First-principles data

We ran r2SCAN meta-GGA on Ba3Ni2Sn7 (Cmmm) and found that its L* is 76, its color coordinate a* is 1, its CIELAB b* is -5 and its chroma in the CIE L*a*b* colour space is 5.
When tetragonal Nb8Ta (I4/mmm) is calculated with r2SCAN meta-GGA (remark: metallic, and in good metals electrons carry most of the heat), the bulk/shear modulus ratio is 5.76, the compressional wave velocity is 4.81 km/s, the transverse acoustic velocity is 1.81 km/s, the average elastic wave velocity vm is 2.05 km/s, the θ_Debye is 233 K and the minimal lattice thermal conductivity (k_min) is 0.68 W m-1 K-1.